First-principles data

GeSi5 in Imm2, (100) surface, 7.8 Å film, hydrogen-capped
functional: DFT-r2SCAN
ionization potential: 4.83 eV

MgZn2O3, (010)-cut slab, about 15 Å thick ({110} on the underlying cubic axes)
functional: DFT-HSE06
ionization potential: 7.11 eV

MgNiF4 in Cmmm, (1 0 0)-oriented surface, 9.9 Å film
functional: DFT-PBEsol
ionization potential: 7.25 eV

CsRbAu2Se2, (010)-cut slab, about 11 Å thick (on the ordered crystal's own axes)
functional: HSE06@PBE
ionization potential: 4.67 eV

Zn3SSe2 in P63mc, (10-10)-oriented surface, 3.4 Å film
functional: DFT-PBE
ionization potential: 5.73 eV

orthorhombic ZnGeN2 in Pna21, (100) surface, 5.4 Å film
functional: DFT-PBE
ionization potential: 5.70 eV

B3N2P in Imm2, (100) surface, 8.3 Å film
functional: HSE06@PBE
ionization potential: 6.58 eV

boron phosphide in P63/mmc, isolated sheet, 2 layers
functional: DFT-HSE06
ionization potential: 5.47 eV

GeSiO4 in P21/c, (001) surface, 7.0 Å film
functional: PBE+D3(BJ)
ionization potential: 6.94 eV

wurtzite InAs in P63mc, (10-10) surface, 3.7 Å film
functional: DFT-PBEsol
ionization potential: 5.08 eV
experimental value: InAs (F-43m): ionisation energy 5.3 eV (photoemission threshold)

yttrium niobate in P21, (1 0 0)-oriented surface, 10.2 Å film
functional: vdW-DF-C09
ionization potential: 6.70 eV

ZrPtGe in F-43m, (1 1 0)-oriented surface, 4.3 Å film
functional: DFT-PBEsol
ionization potential: 4.08 eV

W4SeS7 in R3m, sheet, 2 layers
functional: PBE+D3(BJ)
remark: doubtful
ionization potential: 5.35 eV

Mg3ZnO4 in R-3m, (11-20) surface, 6.0 Å film
functional: DFT-HSE06
ionization potential: 5.80 eV

β-lutetium pyrosilicate, (1 1 0)-oriented surface, 10.7 Å film
functional: BLYP
ionization potential: 6.24 eV

MoSeTe in P-3m1, isolated sheet, 3 layers
functional: DFT (LDA)
remark: doubtful
ionization potential: 4.42 eV

AlSc2N3 in I4/mmm, (0 0 1)-oriented surface, 6.5 Å film
functional: DFT-PBE
ionization potential: 3.03 eV

GaAlAsP in Cm, (0 1 0)-oriented surface, 17.7 Å film
functional: DFT-r2SCAN
ionization potential: 5.56 eV

Ga3AlAs4 in P3m1, (11-20) surface, 6.0 Å film
functional: DFT (LDA)
ionization potential: 5.49 eV

magnesium silicide, (111)-cut slab, about 15 Å thick, with Ca for the outermost Mg
functional: DFT-PBEsol
ionization potential: 1.88 eV

In2NAs in R3m, (11-20)-oriented surface, 3.9 Å film
functional: DFT-r2SCAN
ionization potential: 5.44 eV

Al2PAs in R3m, (11-20)-oriented surface, 11.8 Å film
functional: HSE06@PBE
ionization potential: 5.92 eV

CsCdBr3 in P63/mmc, (10-10) surface, 20.5 Å film
functional: HSE06@PBE
ionization potential: 6.64 eV

zinc-blende magnesium telluride, (1 1 0)-oriented surface, 6.9 Å film
functional: DFT-PBE
ionization potential: 5.68 eV

CuPt-ordered Ga2AsSb in R3m, (11-20) surface, 4.2 Å film
functional: DFT-PBE
ionization potential: 5.04 eV

Ga3PAs2 in Imm2, (1 0 0)-oriented surface, 7.9 Å film
functional: HSE06@PBE
ionization potential: 5.47 eV

RbO3Cl in R3m, (11-20)-oriented surface, 9.1 Å film
functional: DFT-PBEsol
ionization potential: 6.46 eV

HZO in I-4m2, (1 0 0)-oriented surface, 4.0 Å film
functional: DFT-PBEsol
ionization potential: 7.39 eV

BiSbSe3 in C2/m, sheet, 1 layer
functional: PBE+D3(BJ)
ionization potential: 5.66 eV

zinc disulfide in Pa-3, (0 0 1)-oriented surface, 9.0 Å film
functional: PW91
ionization potential: 5.18 eV

NiO8Cl2 in R-3, isolated sheet, 1 layer
functional: LDA+U
ionization potential: 8.70 eV

Zn2SeTe in P3m1, (11-20)-oriented surface, 8.3 Å film
functional: PBE+D3
ionization potential: 5.50 eV